DFT results

Q: What does DFT (r2SCAN) give for cubic perovskite CaNiH3?
A: The ρ is 3.94 g/cm3, the formation energy with respect to competing phases is -22 meV/atom, the energy of cohesion is 3.27 eV atom⁻¹ and the DOS at E_F is 0.16 per eV per atom.

Task: estimate the DFT (r2SCAN) result for GeO2 (space group P-3m1).
Answer: formation energy from the elements -1.65 eV atom⁻¹
Experiment gives GeO2 (phase not stated) a formation enthalpy of -535 kJ/mol.

Task: estimate the DFT (r2SCAN) result for cubic Ne2LuInF6 (space group Fm-3m).
Answer: ρ 4.95 g/cm3 and energy of cohesion 4.06 eV atom⁻¹

Q: What does DFT (r2SCAN) give for Fe6Co6Ni4H5 (space group R3m)?
A: The net magnetization is 1.38 μB per atom.

Q: What does r2SCAN+U give for NaBeFeO3 (space group Cc)?
A: The atomic volume is 10.7 Å^3/atom.

Task: estimate the r2SCAN+rVV10 result for Mn(OH)Br (space group P63mc).
Answer: ρ 4.37 g/cm3, formation energy with respect to competing phases -4 meV/atom and energy of cohesion 3.89 eV atom⁻¹

Q: What does DFT (r2SCAN) give for hexagonal Fe2Mo3N6 (space group P63/mcm)?
A: The atomic volume is 10.2 Å^3/atom.

Q: What does hybrid DFT (HSE06) give for monoclinic Nb4Te17I4 (space group C2/c)?
A: The theoretical VBM–CBM gap is 1.44 eV.